DFT results

KYF4 (R-3m, no. 166), (11-20) surface plane, 7.9 Å thick film by DFT (PBEsol) => EA 1.2 eV
Nb2W2Te3Se5, atomically thin sheet by HSE03 (remark: doubtful: the step to a band edge, which was taken from another method's bands, may not hold here) => EA 5.3 eV
ZnTe, (110) surface plane, 10.9 Å thick film by DFT (PBE) => EA 3.6 eV [experimental value: ZnTe (F-43m): electron affinity 3.5 eV (300 K)]
ZrPtSe4 (P2/m), sheet, 3 layers by DFT-LDA (remark: doubtful: the cells may differ in a second way, such as a distortion that only some of them made, so their differences needn't come from the stated change) => EA 5.2 eV
1T-HfSe2, atomically thin sheet, 5 ML by PBE0@PBE => EA 4.5 eV
CdHgZnSe3 (P3m1), (11-20) surface, 8.6 Å film by DFT (PBE) => EA 4.5 eV
CdSb-type ZnAs, (001) surface plane, 7.6 Å thick film by DFT (PBE) => EA 3.9 eV
CdHgSSe (P3m1, no. 156), (11-20) surface plane, 4.3 Å thick film by vdW-DF-cx => EA 3.8 eV
BP (P6_3/mmc, no. 194), atomically thin sheet, 3 ML by DFT (PBE) => EA 4.9 eV
NaHS, (100)-oriented slab, ~11 Å thick, indexed on the ordered crystal's axes, outermost Na replaced by K by DFT-LDA => EA 1.3 eV
Ge4H, sheet, with F for the outermost H by BLYP => EA 6.7 eV
Ge2Sn (P-3m1, no. 164), (11-20) surface plane, film thickness: 6.3 Å, termination: H by DFT (r2SCAN) => EA 3.5 eV